crystal; space group; theory; electrons per atom (filled shells, Ag 4d); band centre from the valence band top (filled shells, Ag 4d) [eV]; electrons per atom (filled shells, Cu 3d); band centre from the valence band top (filled shells, Cu 3d) [eV]; electrons per atom (filled shells, Cd 4d); band centre from the valence band top (filled shells, Cd 4d) [eV]
silver copper cadmium fluoride AgCuCd2F8; P-1; r²SCAN+U; 9.3; -2.20; 9.1; -3.07; 10; -5.88